Simulation summary

An In atom (with a share of the trapped electrons; neighbours O at 2.13, 2.21, 2.24, 2.27 and 2.47 Å; nearest metal In at 2.84 Å; 5.51 Å from the defect) at an O vacancy holding one H (charge -1; as H on metal; the missing O was bonded to 1 In, 1 Ga and 2 Zn; nearest metals Zn at 1.6 Å, Zn at 1.9 Å, Ga at 2.2 Å, In at 2.6 Å and Ga at 3.0 Å) in melt-quenched amorphous InGaZnO4 (quench rate 3 K/ps) was studied in r2SCAN (remark: a learned potential made the glass; metals trap two of the electrons, and in HSE06 such forms are almost never as stable as charge +1), where its gain of s electrons in the atom's sphere (relative to the same atom without the defect) equals 0.06.